Computed values

| Formula | Space group | Functional | Remark | Formation energy from the elements [eV atom⁻¹] |
|---|---|---|---|---|
| CaScSe2 | P4/mmm, #123 | LDA | - | -1.85 |
| CaLaZn4 | F-43m, #216 | AM05 | doubtful: it includes the strain energy of another functional's geometry | -0.26 |
| SrSn3Te3Se | Amm2 | PBEsol | - | -0.67 |
| Cs3AuO (cesium auride oxide) | P63/mmc, #194 | SevenNet-0+D3(BJ) (machine-learned potential) | - | -0.76 |
| Nb2IrZn | P4/mmm | WC | - | -0.29 |
| MgTiAu4 | Cmmm, #65 | HSE06 | - | -0.49 |
| BiNbO4 (bismuth niobate) | C2/c, #15 | vdW-DF-cx | doubtful: it includes the strain energy of another functional's geometry | -2.19 |
| Pd4ZnGaP | P4/mmm, #123 | r2SCAN+D3(BJ) | - | -0.51 |
| Al5P4Sb | R3m | AM05 | doubtful: it includes the strain energy of another functional's geometry | -0.39 |
| Ti2WSi6 | C222 | SCAN+rVV10 | doubtful: it includes the strain energy of another functional's geometry | -0.47 |
| Ti3Mo2 | R-3m, #166 | BEEF-vdW | - | -0.11 |
| PbGe3 | R-3m, #166 | SOGGA | - | 0.20 |
| Pb3Sc4O9 | R-3 | MACE-MPA-0 (machine-learned potential) | - | -2.67 |
| AgAl2S3I | Cm, #8 | r2SCAN+D4 | doubtful: it includes the strain energy of another functional's geometry | -1.03 |
| CaAu2In | Fm-3m, #225 | r2SCAN-L | - | -0.61 |
| BaAg2P4 | Fddd | PBEsol | - | -0.31 |